With rev-vdW-DF2, we obtain for H2 Zn1 (Cmce, no. 64) a volume of 11.2 Å³/atom. Calculations on Ga1 Li2 Nb3 O10 (I$\bar{4}$m2, no. 119) with PBEsol yield a volume of 12.3 Å³/atom.